First-principles data

crystal & case & functional & remark & gas-referenced peak energy of the proposed pathway relative to that on the bare surface [eV] \\
\hline
the reaction Sc(MeCp)3* → Sc(MeCp)2* + (MeCp)* on Al/Sc-terminated Al3Sc(111) precovered with 6.9 H per nm² & 2.03 nm² cell & rev-vdW-DF2 & this method missed its lab check on clean surfaces' barriers; the barrier may be too high, as the path starts above the reactants' lowest state; the surface itself rearranges; the search may have missed a lower arrangement of the layer; no saddle was found on the path; the clean surface's value is doubtful & 0.15 \\